Simulation summary

formula & system & theory & remark & core-level C 1s binding-energy shift relative to C bonded to 3 H and N in gaseous Hf(NMe2)4, a mean over 8 such atoms [eV] \\
\hline
SiO2(101) (α-cristobalite, single SiOH: 4.9 nm⁻²) & C atom (in C6H20HfLaN3O2; bonded to 3 H and N; one of 5 alike) of the adsorbed product of the step La-O-H* + Hf(NMe2)4 → La-O-Hf(NMe2)3* + HNMe2 (earlier: LaCp3 binds at O-H and loses Cp as CpH, then H2O replaces the grafted group's Cp with OH, releasing CpH (twice)), adsorption density 0.61 nm⁻² & HSE06 ΔSCF on r²SCAN+rVV10 geometries & not checked against measurements; the product may have lower forms & 0.21 \\